| formula | space group | functional | mean atomic volume [A^3/atom] |
|---|---|---|---|
| VFe2Pb3 | Cmmm | PET-OMat-S (machine-learned potential) | 21 |